[r²SCAN+rVV10] AuSbF2 (#1): net magnetization = 0.00 Bohr magnetons per atom
[r²SCAN+rVV10] SnNbO3 (#15): net magnetization = 0.00 Bohr magnetons per atom
[DFT-r2SCAN] Ca3Ti2VN6 (#11): net magnetization = 0.00 Bohr magnetons per atom
[r²SCAN+U] NaFe3Pd2O9 (#167): net magnetization = 0.00 Bohr magnetons per atom
[r²SCAN+U] NiWSiO6 (P312): net magnetization = 0.00 Bohr magnetons per atom
[DFT-r2SCAN] Zr2CrAg (#129): net magnetization = 0.00 Bohr magnetons per atom
[DFT-r2SCAN] InMoO (P-1): net magnetization = 0.00 Bohr magnetons per atom
[r²SCAN+U] Li3MnAl2NbO7 (#160): net magnetization = 0.00 Bohr magnetons per atom